Computed values

MACE-MPA-0 (machine-learned potential) run on (112̄0) ZrTa₃Al₂C₂ surface (space group P3m1), film thickness 6.2 Å finished: surface energy σ = 2.4 J/m^2
PET-MAD-S 1.6+D3(BJ) (machine-learned potential) run on Fr₂NaAsBr₆ (space group Fm3̄m), neutral V_Na defect, 40-atom supercell, referenced to the pure elements finished: ΔEf = 2.3 eV